Computed values

- H interstitial in amorphous In-Ga-Zn-O (In:Ga:Zn = 3:1:1), mean over sites: HSE06 (relaxed in HSE06) (remark: a learned potential made the glass; not checked against measurements; only 6 of 32 sites gave a value; a larger cell would probably lower r2SCAN's barrier at most sites) minimum barrier for a single hop converting M–H to hydroxyl, q = -1 0.77 eV
- amorphous InGaZnO4, Ga atom (bonded to 5 O; to 4 O without the defect; 2.49 Å from the defect) at interstitial H (charge -1; as a hydroxyl; nearest metals Ga at 2.2 Å, Ga at 2.5 Å, Ga at 2.7 Å, Zn at 2.8 Å and In at 3.0 Å): r2SCAN (remark: such values missed their lab check; a learned potential made the glass; metals trap two of the electrons, and in HSE06 such forms are almost never as stable as charge +1; includes a lasting rearrangement of the glass; the sign means little, as η is near 1) nuclear quadrupole coupling constant C_Q of ⁷¹Ga 18.4 MHz, η (EFG) 0.91
- cubic InP (F-43m), P_i, in its lowest form at each charge: HSE06 change in charged-state formation energy at E_F = VBM, q = +1, hydrostatic ΔV/V = -1.5% 148 meV, change in charged-state formation energy at E_F = VBM, q = +1, hydrostatic ΔV/V = +1.5% -145 meV, change in defect formation energy at -2% biaxial strain in the (001) plane, most favorable orientation, charge state +1, Fermi level at the VBM -40 meV, change in defect formation energy at +2% biaxial strain in the (001) plane, most favorable orientation, charge state +1, Fermi level at the VBM -199 meV, formation enthalpy change of the defect in charge state +1 with uniaxial loading along [110] to -1% strain, preferred orientation, Fermi energy at the valence-band edge -4 meV, formation enthalpy change of the defect in charge state +1 with uniaxial loading along [110] to +1% strain, preferred orientation, Fermi energy at the valence-band edge -56 meV
- diamond cubic Si (Fd-3m), N on Si's site next to a vacancy of Si, net spin 1 μB at charge 0 and 0 μB at charge -1: HSE06 (remark: the spin is unsure; such values missed their lab check) emission bandwidth at 0 K for hole capture by a center of charge -1 0.08 eV
- Si0.5Ge0.5(100)-(2×1) with the dangling bond of each dimer atom saturated by one H, PH3 adsorbed, 1.22 nm² cell, gas at 10 Pa: transition-state theory on r²SCAN+rVV10 (remark: not checked against measurements; one random arrangement of the alloy) common logarithm of the fraction of sites occupied by the intact molecule at equilibrium at 250 °C, disregarding reactions -8.5
- 3C-SiC (F-43m), interstitial As, charge +5, no free-carrier scattering, 1e20 defects/cm³: PBEsol (partly with r²SCAN force constants) + T-matrix and Boltzmann transport (remark: the same calculation in r2SCAN missed its lab check on dopants that give free carriers; the defect's scattering is probably a little low; may not be converged in the phonon mesh) thermal conductivity (lattice part, 200 K) 217 W m⁻¹ K⁻¹, thermal conductivity (lattice part, 400 K) 120 W m⁻¹ K⁻¹, thermal conductivity (lattice part, 600 K) 88.0 W m⁻¹ K⁻¹
- In dangling bond (back-bonded to two P and one O) near the HfO2/In-terminated InP(001) interface, 0.9 Å into the InP from interface 2, the lower cation-terminated (001) face of InP against HfO2, total charge +1, reaction: In-H + H in a bond of the channel → bare In + H2: r²SCAN + transition-state theory with a kT/h prefactor (remark: one path at one site in one model; the bonds that change differ from those named; the reactants have a lower arrangement; not checked against measurements) log10(k_forward [s⁻¹]), ZPE included, at 125 °C 9.2, log10(k_forward [s⁻¹]), ZPE included, at 400 °C 10.9
- the reaction Ru(dmbd)* + O* → Ru* + CH3C(CH2)C(CH2)(CH3)O* on Ru(10-11), dmbd: 2,3-dimethylbutadiene: rev-vdW-DF2 (remark: this method missed its lab check; the saddle is only one stage's, and another may be higher; DFT didn't follow the whole path) reaction barrier referenced to the separately adsorbed reactants 2.62 eV
- a 2-atom W cluster on Ge(100)-(2×1), with one H on each dimer atom, lowest form found, including any reaction with the surface: r²SCAN+rVV10 (remark: this method missed its lab check; it reacts with the surface, and a lower structure may well be missing) E_b/n relative to isolated adatoms (positive = attractive) 1.38 eV, formation energy per metal atom (reference: bulk metal) 2.68 eV, average binding energy per atom of the supported cluster, free-atom reference (positive = bound) 5.67 eV
- aqueous oxidation of the Si-B bond of Si(OH)3-BH3⁻ (a cluster model of boron-doped silicon) by H2O2, 3 further explicit waters, etchant at 1 mol/L, one-step oxidation: ωB97M-V/SMD//B3LYP-D4 (remark: this method missed its lab check; the change with temperature is unreliable; B3LYP-D4 and ωB97M-V disagree, so the saddle may be misplaced; probably too high, as this functional overestimates saddles with a long O-O bond) Gibbs free energy barrier at 80 °C (largest rise from the reactants or any preceding minimum) 154.0 kJ/mol, lg(k/s⁻¹) per bond from Eyring theory at 80 °C and c(etchant) = 1 mol/L -9.9
- reaction SnCl3Br(g) + e⁻ → SnCl2Br⁺(g) + Cl⁻(g) + e⁻: r²SCAN-D4//ωB97X-D3(BJ) (remark: not checked against measurements) thermochemical threshold E_th(0 K) 8.48 eV
- Pd2In3 (P-3m1), r2SCAN structure: r²SCAN + SOC + Boltzmann transport with a constant mean free path (remark: not checked against measurements) transverse ordinary magnetoresistance Δρ/ρ_0 (three-axis mean, B × mean free path = 100 T·nm) 1.0 %, transverse ordinary magnetoresistance Δρ/ρ_0 (three-axis mean, B × mean free path = 1000 T·nm) 34 %, longitudinal orbital magnetoresistance Δρ/ρ at Bℓ = 100 T nm, averaged over three axes 0.47 %, longitudinal orbital magnetoresistance Δρ/ρ at Bℓ = 1000 T nm, averaged over three axes 11 %
- Mo(100) slab with a single Ge-for-Mo substitution at 3.0 Å depth: RPBE on rescaled rev-vdW-DF2 geometries (remark: the same calculation in rev-vdW-DF2 missed its lab check on pure metals) substitutional energy of Ge at the Mo site (μ_Ge and μ_Mo from the pure solids) -0.01 eV, ΔE_seg (this site minus the equivalent site at 4.6 Å depth) -0.47 eV
- amorphous Si28B24N54C8H10 cell representing SiBCN with 8 at.% H, reaction B-N + H2O → B-OH + H-N of one molecule with one B-N bond, at one 1.46 Å bond picked for a low transition state, with the attacked B bonded to 2 N and 1 C, and the leaving N to 1 B and 2 Si at angles of 109° and 114° to the bond: r²SCAN+rVV10 (remark: barely checked against measurements; the glass is a bond-switching model; this glass's gap and easiest reactions may be those of defects; probably about 0.2 eV too low, to judge by coupled cluster on molecules; the attacked bond doesn't fully break) reaction barrier measured from the free molecule and the empty glass 0.08 eV, transition-state energy above the molecule's lowest state beside the bond 0.86 eV
- Ir(111) surface with a 1/4 ML (2×2) oxygen overlayer in fcc hollow sites, C atom (bonded to 2 F and C, and to Ir of the surface) of intact adsorbed hexafluorobutadiene, coverage 0.98 per nm²: r²SCAN ΔSCF on r²SCAN+rVV10 geometries (remark: its lab check passed, but had no case like this; at best metastable, as a reacted form is lower; a bond of the surface opens) C 1s XPS peak position on a Fermi-referenced binding-energy scale calibrated with one measured line 287.62 eV
- interstitial H near the interface of SiO2 on Si0.5Ge0.5(001) strained to Si, 5.6 Å into the amorphous SiO2 from interface 1, bonded to 1 O at charge +1, bonded to 1 Si at charge -1, Fermi level at the VBM of Si0.5Ge0.5, against H2 molecules: HISS (remark: one site in one model; its depth differs with its charge; not checked against measurements) ΔH_f (q = -1) 2.57 eV